Computed values

Sr(BF$_{4}$)Br (space group Pmn2$_{1}$, orthorhombic) was studied in r2SCAN with spin–orbit coupling, where its spin-splitting energy ΔE (VB) equals 0.00 meV and its conduction-electron spin splitting equals 0.00 meV.

Zr$_{4}$C$_{2}$Sb (space group Cmcm, orthorhombic) was studied in r²SCAN, where its real part of the dielectric constant at a wavelength of 633 nm equals 2.4 and its absorptive part ε$_{2}$ of the complex permittivity for 633 nm light equals 14.

Pt$_{9}$In$_{2}$Bi (space group P4/mmm, tetragonal) was studied in r²SCAN, where its ⟨q$_{Bader}$⟩(Pt) equals -0.37 e, its ⟨q$_{Bader}$⟩(In) equals 1.14 e and its ⟨q$_{Bader}$⟩(Bi) equals 1.07 e.

Zr$_{3}$C$_{2}$Sb (space group P6$_{3}$/mmc, hexagonal) was studied in r²SCAN, where its Im ε$_{inter}$ at ħω = 3 eV equals 11 and its Im ε$_{inter}$ at ħω = 5 eV equals 9.0.

Within r²SCAN, Sr$_{12}$Ag$_{6}$Al (space group Im$\bar{3}$, cubic) is found to have an Im ε$_{inter}$ at ħω = 3 eV of 4.7 and an Im ε$_{inter}$ at ħω = 5 eV of 2.3.

Within r2SCAN shifted to the HSE06 gap, La$_{3}$AcZr$_{4}$O$_{14}$ (space group R$\bar{3}$m, rhombohedral) is found to have a n(0) of 2.03, a high-frequency dielectric constant of 4.11, a refractive index at a wavelength of 589 nm of 2.06, a birefringence in the long-wavelength limit of 0.005, a birefringence Δn at 589 nm of 0.006 and an Abbe number of 40.

K4SnTe2Se2 (space group Pnma) was studied in r2SCAN+rVV10, where its C$_{11}$ equals 16.4 GPa, its C$_{12}$ equals 11.1 GPa, its C$_{13}$ equals 11.1 GPa, its C$_{22}$ equals 31.1 GPa, its C$_{23}$ equals 14.8 GPa and its C$_{33}$ equals 23.1 GPa.

Within r²SCAN, HfMnGa (space group P63/mmc) is found to have a plasma frequency of 2.24 eV, an rms Fermi velocity ⟨v_F²⟩^(1/2) of 2.77 ×10⁵ m/s, a resistivity–mean free path product (ρλ) of 30.3 ×10⁻¹⁶ Ω m², a plasma frequency along the direction where it is lowest of 1.61 eV, a maximum plasma frequency of 3.15 eV and a product of resistivity and electron mean free path along the most favourable axis of 16.4 ×10⁻¹⁶ Ω m².